Calculated properties

monoclinic Hf$_{2}$Se$_{3}$ in #9; hybrid DFT (HSE06); computed band-gap energy 0.0 eV
orthorhombic InZrSc$_{4}$ in #47; DFT (r2SCAN); computed band-gap energy 0.0 eV
monoclinic In$_{2}$Tl$_{3}$KCl$_{6}$ in #12; hybrid DFT (HSE06); computed band-gap energy 2.9 eV
Fr3Ag2F6 in I4/mmm; DFT (r2SCAN); computed band-gap energy 0.0 eV
Cu2MnTe3 in P21/m; hybrid DFT (HSE06); computed band-gap energy 0.0 eV
montebrasite (LiAlPO$_{5}$H); hybrid DFT (HSE06); computed band-gap energy 7.9 eV
monoclinic Zn$_{2}$Au$_{3}$Pd$_{4}$ in #12; DFT (r2SCAN); computed band-gap energy 0.0 eV
La2ZnBi4 in P-4m2; r2SCAN+rVV10; computed band-gap energy 0.0 eV
tetragonal Ga$_{4}$Pd$_{3}$Ca$_{2}$Si in #115; DFT (r2SCAN); computed band-gap energy 0.0 eV
monoclinic U$_{2}$PaTl$_{3}$Se$_{6}$ in #12; r2SCAN+rVV10; computed band-gap energy 0.0 eV
trigonal PuMnBaO$_{6}$ in #163; r2SCAN+U; computed band-gap energy 1.3 eV
rhombohedral La$_{2}$GeBr$_{2}$ in #166; hybrid DFT (HSE06); computed band-gap energy 0.7 eV